## hexagonal Ag3Cd in P63/mmc, #194, neutral vacancy on the Cd sublattice, 24-atom supercell, Ag-rich conditions
r²SCAN+D3(BJ) results
remark: doubtful: it includes the strain energy of another functional's geometry
formation energy E_f: 1.05 eV

## Mo3S4Te2, neutral vacancy on the Mo sublattice (next to 3 S and 3 Te) in a sheet, 27-atom supercell, referenced to the pure elements
SevenNet-l3i5 (machine-learned potential) results
formation energy E_f: 2.90 eV

## hexagonal SrMg2 in P63/mmc, #194, neutral O at an interstitial site, 36-atom supercell, Mg-rich conditions
DFT (r2SCAN) results
formation energy E_f: -4.87 eV

## YSc2InN4 in I-4m2, neutral In vacancy, 32-atom cell, from the pure elements
PET-OMat-S (machine-learned potential) results
formation energy E_f: 3.91 eV

## rhombohedral ordered LiTa0.5Nb0.5O3 in R3, #146, neutral Nb-on-Li antisite (site 1 of 2), 40-atom supercell, referenced to the pure elements
DFT-PBE results
formation energy E_f: 3.02 eV

## argutite (GeO2), neutral vacancy on the Ge sublattice, 48-atom supercell, O-rich conditions
PBEsol+D3(BJ) results
remark: doubtful: it includes the strain energy of another functional's geometry
formation energy E_f: 6.17 eV

## tetragonal CaZrIn3Sn3 in P4mm, #99, neutral interstitial Sn, 32-atom supercell, referenced to the pure elements
DFT-PBE results
formation energy E_f: 1.68 eV

## triclinic Ge2BiSb3Te8 in P1, #1, neutral Bi-on-Sb antisite (next to 3 Sb and 3 Te), 28-atom supercell, referenced to the pure elements
DFT-PBEsol results
formation energy E_f: -0.08 eV

## CaBe2Ge2 in P4/nmm, neutral Be-on-Ge antisite (4-fold site), 30-atom cell, from the pure elements
optB88-vdW results
remark: doubtful: it includes the strain energy of another functional's geometry
formation energy E_f: 0.54 eV

## orthorhombic BaSi6N8O in Imm2, #44, neutral interstitial Si, 32-atom supercell, referenced to the pure elements
DFT-PBEsol results
remark: doubtful: the cell isn't fully relaxed
formation energy E_f: 4.14 eV

## tetragonal NbW4 in I4/mmm, #139, neutral Nb-on-W antisite (next to 4 Nb and 4 W), 25-atom supercell, W-rich conditions
rev-vdW-DF2 results
remark: doubtful: it includes the strain energy of another functional's geometry
formation energy E_f: 0.14 eV

## RbZn4As3 in P4/mmm, neutral Rb vacancy, 32-atom cell, from the pure elements
DFT-PBEsol results
formation energy E_f: 2.00 eV